Calculated properties

## amorphous Ga78Zn22 oxide
r²SCAN with HSE06's shift results
remark: a learned potential made the glass
index of refraction at 633 nm: 1.902

## Si:H glass (56 at.% Si and 44 at.% H, density 1.927 g/cm³)
r²SCAN with HSE06's shift results
remark: a learned potential made the glass; this method failed a lab check: refractive index
index of refraction at 633 nm: 3.020

## SiN:H glass (44 at.% Si, 21 at.% N and 35 at.% H, density 2.354 g/cm³)
r²SCAN with HSE06's shift results
remark: a learned potential made the glass; this method failed a lab check: refractive index
index of refraction at 633 nm: 2.619

## amorphous Zn71Sn22In7 oxide
r²SCAN with HSE06's shift results
remark: a learned potential made the glass
index of refraction at 633 nm: 2.091

## Ga–Sn–O glass (21.4 at.% Ga, 15.5 at.% Sn and 63.1 at.% O)
r²SCAN with HSE06's shift results
remark: a learned potential made the glass
index of refraction at 633 nm: 1.982

## Si:H glass (76 at.% Si and 24 at.% H, density 2.129 g/cm³)
r²SCAN with HSE06's shift results
remark: a learned potential made the glass; this method failed a lab check: refractive index
index of refraction at 633 nm: 3.730

## In–Zn–Ga–O glass (24.4 at.% In, 10.1 at.% Zn, 7.6 at.% Ga and 58 at.% O)
r²SCAN with HSE06's shift results
remark: a learned potential made the glass
index of refraction at 633 nm: 2.094

## SiN:H glass (71 at.% Si, 18 at.% N and 11 at.% H, density 2.318 g/cm³)
r²SCAN with HSE06's shift results
remark: a learned potential made the glass; this method failed a lab check: refractive index
index of refraction at 633 nm: 3.685

## Zn–Ga–Sn–In–O glass (26.4 at.% Zn, 6.6 at.% Ga, 6.2 at.% Sn, 4.8 at.% In and 55.9 at.% O)
r²SCAN with HSE06's shift results
remark: a learned potential made the glass
index of refraction at 633 nm: 2.058

## SiN1.083 glass (density 2.627 g/cm³)
r²SCAN with HSE06's shift results
remark: a learned potential made the glass; this method failed a lab check: refractive index
index of refraction at 633 nm: 2.432

## In–Si–Zn–Ga–O glass (19.8 at.% In, 11.3 at.% Si, 5.8 at.% Zn, 1.9 at.% Ga and 61.1 at.% O)
r²SCAN with HSE06's shift results
remark: a learned potential made the glass
index of refraction at 633 nm: 1.879

## Zn–Sn–In–O glass (26.5 at.% Zn, 9.1 at.% Sn, 7.8 at.% In and 56.5 at.% O)
r²SCAN with HSE06's shift results
remark: a learned potential made the glass
index of refraction at 633 nm: 2.096

## Sn–Al–In–O glass (20.8 at.% Sn, 7.5 at.% Al, 7.5 at.% In and 64.2 at.% O)
r²SCAN with HSE06's shift results
remark: a learned potential made the glass
index of refraction at 633 nm: 2.006

## amorphous Zn53In47 oxide
r²SCAN with HSE06's shift results
remark: a learned potential made the glass
index of refraction at 633 nm: 2.167

## amorphous Si74N26 at 2.535 g/cm³
r²SCAN with HSE06's shift results
remark: a learned potential made the glass; this method failed a lab check: refractive index
index of refraction at 633 nm: 3.611

## In–Zn–Ga–Sn–O glass (26.4 at.% In, 8.7 at.% Zn, 3.7 at.% Ga, 2.5 at.% Sn and 58.8 at.% O)
r²SCAN with HSE06's shift results
remark: a learned potential made the glass
index of refraction at 633 nm: 2.113

## In–Zn–O glass (34.7 at.% In, 6.6 at.% Zn and 58.7 at.% O)
r²SCAN with HSE06's shift results
remark: a learned potential made the glass
index of refraction at 633 nm: 2.167

## SiC:H glass (57 at.% Si, 8 at.% C and 35 at.% H, density 2.213 g/cm³)
r²SCAN with HSE06's shift results
remark: a learned potential made the glass; this method failed a lab check: refractive index
index of refraction at 633 nm: 3.520

## BN glass (atomic ratio B:N = 69:31, density 2.935 g/cm³)
r²SCAN with HSE06's shift results
remark: a learned potential made the glass; this method failed a lab check: refractive index
index of refraction at 633 nm: 2.971

## Sn–Ga–Zn–O glass (22.6 at.% Sn, 11.5 at.% Ga, 1.8 at.% Zn and 64.2 at.% O)
r²SCAN with HSE06's shift results
remark: a learned potential made the glass
index of refraction at 633 nm: 2.038

## Zn–Sn–Ga–In–O glass (19.2 at.% Zn, 10.8 at.% Sn, 7.1 at.% Ga, 4.6 at.% In and 58.3 at.% O)
r²SCAN with HSE06's shift results
remark: a learned potential made the glass
index of refraction at 633 nm: 2.040

## Si:H glass (81 at.% Si and 19 at.% H, density 2.269 g/cm³)
r²SCAN with HSE06's shift results
remark: a learned potential made the glass; this method failed a lab check: refractive index
index of refraction at 633 nm: 3.955

## Sn–Ga–O glass (24.6 at.% Sn, 10.5 at.% Ga and 64.9 at.% O)
r²SCAN with HSE06's shift results
remark: a learned potential made the glass
index of refraction at 633 nm: 2.023

## SiN:H glass (42 at.% Si, 31 at.% N and 27 at.% H, density 2.491 g/cm³)
r²SCAN with HSE06's shift results
remark: a learned potential made the glass; this method failed a lab check: refractive index
index of refraction at 633 nm: 2.451